Calculated properties

GaLaN2 (P3121), -3.6% axial strain along [0001] at fixed cross-section by DFT-PBEsol => electron effective mass 1.17 m_0
HfTi3Si4 (Pmmm), -1% uniaxial strain along [100] by PET-MAD-S 1.6 (machine-learned potential) => strain energy 0.787 meV per atom, uniaxial stress (tension positive) -1.694 GPa
ordered Cd0.375Hg0.625Te (R3m) by DFT-PBEsol => mean atomic volume 34.5 A^3/atom
HgBeS2 (R3m) by DFT-PBEsol (remark: doubtful) => average electronic part of the relative permittivity 7.840, orientationally averaged refractive index in the long-wavelength limit 2.800
ZnCd5S3Se3 (P3m1), -2.25% equibiaxial strain in (10-10) by DFT-PBEsol => mean atomic volume 25.0 A^3/atom
ordered YSe0.8S0.2 (I4/mmm) by DFT-PBEsol => density of states within about 0.2 eV of the Fermi energy 0.470 states/eV per atom
NiCoFe2 (P4/mmm), in the unit cell of Fe2NiPt by DFT-PBEsol => second-order elastic constant C12 107.0 GPa, second-order elastic constant C13 92.08 GPa, second-order elastic constant C33 153.3 GPa, second-order elastic constant C44 76.49 GPa, highest spin magnetic moment among all atomic sites 2.676 Bohr magnetons, Poisson's ratio (Hill) 0.311
ordered Sn0.5Ge0.5Pb4 (Imm2) by DFT-PBEsol => density of states within about 0.2 eV of the Fermi energy 0.253 states/eV per atom